The band of the Si-O stretch of OH bonded to Si (mixed with the motion of the slab's own bonds; 2 modes per cell) at the reacting site before the step O-HfI3* + H → O-HfI2* + HI (earlier: HfI4 binds at O-H and loses I as HI) on α-cristobalite SiO2(101) with 4.9 single silanols per nm² (1.6 nm² cell) was studied in r²SCAN+rVV10, where its mean internuclear distance r of the bonds taking part in the stretch equals 1.626 Å, its k∥ (Cartesian, interatomic, along the bond) equals 26.3 eV/Å² and its relative contribution of the named vibration to the band equals 71 %.